Computed values

[LAK on r2SCAN geometries] melt-quenched amorphous InGaZnO4 (quench rate 3 K/ps), Ga atom (bonded to 4 O; 2.72 Å from the defect) at interstitial H (charge -1; as a hydroxyl; nearest metals Ga at 2.4 Å, In at 2.6 Å, Ga at 2.7 Å, Ga at 2.9 Å and Zn at 3.1 Å) (remark: such values missed their lab check; a learned potential made the glass; metals trap two of the electrons, and in HSE06 such forms are almost never as stable as charge +1): ⁷¹Ga quadrupole coupling constant (C_Q) = -29.8 MHz
[PBEsol on r2SCAN+rVV10 geometries] Sc-doped anatase TiO2 (3 Sc substituting for Ti and 1 interstitial Sc per 16 formula units), lowest arrangement found, stress-free, space group P1, the ideal anatase cell's axes a ≤ b (remark: not checked against measurements): average BEC of O along a = -3.06 e, ⟨Z*bb⟩ of O = -2.91 e, ⟨Z*cc⟩ of O = -2.68 e
[PBE0-D3(BJ)//ωB97X-D3(BJ)] RuF(CO)2 + F⁺ + 2e⁻ channel in the electron ionization of gas-phase RuF2(CO)2 (remark: not checked against measurements; a ground state's spin is unsure): minimum energy thermochemically required for the reaction at 0 K = 20.63 eV
[r2SCAN] Si2N2O in Cmc21, vacancy of O next to a vacancy of O, in its lowest form at each charge (remark: the supercell may bias an open shell's anisotropy; not checked against measurements): ∂E^f/∂ε_biax, (001) plane, tensile ε > 0, q = -1, EF = VBM = 375 meV/%, formation energy change per unit tensile strain under [100] uniaxial stress, q = -1, EF at the valence band maximum = 289 meV/%
[r2SCAN+rVV10 + SOC] Cr-for-Pt substitution in a freestanding 1T-phase PtSe2 monolayer (remark: such values missed their lab check): donor level (0/+1) above Ev = -0.32 eV, donor level (0/+1) below Ec = 1.71 eV, absolute (+1/0) transition level (vacuum level = 0) = -6.07 eV, acceptor level (-1/0) above Ev = 0.50 eV, acceptor level (-1/0) below Ec = 0.89 eV, absolute (0/-1) transition level (vacuum level = 0) = -5.25 eV
[r2SCAN] Σ17 (410) symmetric tilt CSL boundary about the [001] axis in fcc Ir (remark: not checked against measurements): work of separation = 4.58 J/m2
[ωB97M-V//r2SCAN+rVV10] SiCl4 adsorbed on a bare GaAs(110) slab, coverage 0.74 per nm², intact (remark: the same calculation in r2SCAN+rVV10 missed its lab check; at best metastable, as a reacted form is lower in r2SCAN+rVV10): adsorption energy, negative when adsorption is favourable = -0.59 eV
[r2SCAN+rVV10] perovskite BaTiO3, (001) film at -2% biaxial strain, space group P4mm (remark: not checked against measurements): Ti effective coordination number = 5.2, maximum Ti displacement from the ideal position = 0.20 Å, maximum O displacement from the ideal position = 0.04 Å
[r2SCAN] excess oxygen atom in a-W4N, mean over cells, most stable site half filled in equilibrium with ideal triplet O2 gas (remark: not checked against measurements; the glass itself settled at a site, which makes this unsure; a most stable site has a host atom moved to another place, and a lower one may have been missed; a learned potential made the glass): log₁₀[p_gas(25 °C)/bar] = -84.5, log₁₀[p_gas(100 °C)/bar] = -65.6, log₁₀[p_gas(400 °C)/bar] = -32.1
[HSE06] Sb on N's site in free-standing monolayer h-BN (remark: the conduction band edge is a weakly bound state; such values missed their lab check): donor level (0/+1) below Ec = 5.67 eV, acceptor level (-1/0) below Ec = 0.16 eV
[r2SCAN] TaC in Fm-3m, Ni on Ta's site: partial charge on nickel from Bader analysis = 0.48 e, μ(Ni) = 0.0 Bohr magnetons, Ω_rel = -0.1 Å3, d_min(Ni-C) = 1.98 Å
[HSE06 ΔSCF on r2SCAN geometries] amorphous multicomponent oxide with In, Ga and Zn cations in a mole ratio of 1:3:6, nearest metal to an H on metal at interstitial H (charge -1) (remark: not checked against measurements; a learned potential made the glass; without the cell's charged background, about 0.2 eV higher per unit of positive charge; some sites include a lasting rearrangement of the glass; most sites probably have a lower form): mean shift in Ga 2p core-electron binding energy (ΔCEBE) across 7 sites where the atom is gallium, measured from that element's average in the defect-free film = -0.20 eV, Ga 2p binding energy minus its mean value in the defect-free film (minimum over 7 Ga sites) = -0.54 eV, shift in Ga 2p core-electron binding energy (ΔCEBE) from the Ga average of the film without defects, maximum of 7 gallium sites = 0.18 eV, mean shift in Zn 2p core-electron binding energy (ΔCEBE) across 9 sites where the atom is zinc, measured from that element's average in the defect-free film = 0.10 eV, Zn 2p binding energy minus its mean value in the defect-free film (minimum over 9 Zn sites) = -0.23 eV, shift in Zn 2p core-electron binding energy (ΔCEBE) from the Zn average of the film without defects, maximum of 9 zinc sites = 0.69 eV
[HSE06] ordered In0.125Al0.875N in Cm, Ge substituting for Al, an ordered alloy, on the 4b site with 4 N neighbours at a mean 1.89 Å, with the pure elements as reservoirs (remark: a lower state may be missing; not checked against measurements): formation energy for EF in the middle of the band gap = 2.50 eV, lowest-formation-energy charge state at midgap = 1 e, E_f(q = +1, EF = E_VBM) = 0.23 eV
[RPBE//rev-vdW-DF2] reaction Ti(CH3C(CH3)O)* → Ti* + CH3C(CH3)O* on Si-terminated C54-TiSi2(111) (remark: the barrier may be too low, as DFT didn't follow the whole path): reaction barrier measured from the adsorbed reactant = 1.60 eV
[ωB97M-V/SMD//B3LYP-D4 with no outer waters] aqueous-phase [Ni(C2H6O7P2)(H2O)4], octahedral, triplet, ligand bound by 2 phosphoryl O, protonated at alcohol O and phosphoryl O ×2; ligand, in any protonation state: 1-hydroxyethane-1,1-diphosphonate: lowest Wiberg bond order from Ni to the ligand's phosphoryl O = 0.17, highest Wiberg bond order from Ni to the ligand's phosphoryl O = 0.18, minimum Ni–water Wiberg bond order = 0.15, maximum Ni–OH₂ Wiberg bond index = 0.17
[HSE06] Si vacancy near the interface of HfO2/SiO2 on Si0.75Ge0.25(001) strained to Si, 7.3 Å into the Si0.75Ge0.25 from interface 1, the upper (001) face of Si0.75Ge0.25 against SiO2, at a site bonded to 2 Ge + 2 Si (remark: one site in one model; this method missed its lab check): isotropic hyperfine coupling constant A_iso of the 29Si nucleus with the most spin density, charge state 0 = -160.4 MHz
[ωB97M-V/SMD//B3LYP-D4] rupture of the Si–N linkage upon OH⁻ attack on Si(OH)3–NHSiH3 (a molecular model of silicon nitride) in aqueous media, 3 further explicit waters, etchant at 1 mol/L, associative path (remark: this method missed its lab check): electronic energy of the product complex relative to the isolated reactants = -107.8 kJ/mol
[scalar-relativistic CCSD(T)] an isolated pair of neutral P and Cl atoms, lowest electronic state found, spin-unrestricted (remark: unlike r2SCAN's): twice the total spin projection (2S_z) at 0.4 Å = 2, twice the total spin projection (2S_z) at 0.45 Å = 2, twice the total spin projection (2S_z) at 0.5 Å = 2, twice the total spin projection (2S_z) at 0.6 Å = 2, twice the total spin projection (2S_z) at 0.7 Å = 2
[PBEsol + Boltzmann transport with a constant mean free path] Hg7 K2 in P-3m1, r2SCAN structure (remark: not checked against measurements): Δρ⊥/ρ0 (orbital, averaged over three axes, Bλ = 100 T·nm) = 3.1 %, Δρ⊥/ρ0 (orbital, averaged over three axes, Bλ = 1000 T·nm) = 68 %, orbital Δρ∥/ρ0 averaged over three axes at Bℓ = 100 T·nm = 1.3 %, orbital Δρ∥/ρ0 averaged over three axes at Bℓ = 1000 T·nm = 21 %
[HSE06] diamond cubic Si in Fd-3m, Al on Si's site next to In on Si's site, in its lowest form at each charge (remark: the pair may not be bound): ε(-1/-2) − E_VBM at ΔV/V = +1.5% (hydrostatic) = 1.142 eV
[transition-state theory on optB88-vdW//r2SCAN+rVV10] bare Ru(0001) slab, HfCl4 adsorbed on a full inhibitor layer of hexafluoroacetylacetone (enol) (bound by Hhfac → C5HO2F6* + ½ H2; 2.5 per nm²), less one molecule per cell,, 1.57 nm² cell (remark: not checked against measurements; with estimated vibrations): Arrhenius activation energy for molecular desorption (250 °C) = 2.33 eV, 150 °C rate constant for desorption as the intact molecule, as log10(k/s⁻¹) = -10.2, 250 °C rate constant for desorption as the intact molecule, as log10(k/s⁻¹) = -4.9, 350 °C rate constant for desorption as the intact molecule, as log10(k/s⁻¹) = -1.3
[PBEsol on rescaled r2SCAN geometries] NiSi in Pnma, free-standing 1.79 nm thick (100) film, 28 atomic layers, both faces Si-terminated and cut 0.87 Å above the next Ni layer: density of states at the Fermi level = 0.473 states/(eV atom)
[r2SCAN+rVV10//rev-vdW-DF2] tungsten diphosphide in Cmc2_1 (remark: not checked against measurements): harmonic Gibbs free energy of formation at 200 °C from solid W and black phosphorus = -0.396 eV atom⁻¹, harmonic Gibbs free energy of formation at 300 °C from solid W and black phosphorus = -0.391 eV atom⁻¹, harmonic Gibbs free energy of formation at 400 °C from solid W and black phosphorus = -0.385 eV atom⁻¹
[r2SCAN+rVV10] NH2/H-terminated AlN(10-10) (one NH2 on each surface Al, one H on each surface N), band of the C-C stretch of CH3 bonded to C (mixed with the rock of CH3 bonded to C; one mode per cell) at the reacting site after the step N-H* + Hf(NEtMe)4 → N-Hf(NEtMe)3* + HNEtMe, 0.9 nm² cell (remark: noisy force constants; the product may have lower forms): interatomic force constant along the bond axis, from the Cartesian Hessian = 16.7 eV/Å², share of the assigned vibration in the band = 27 %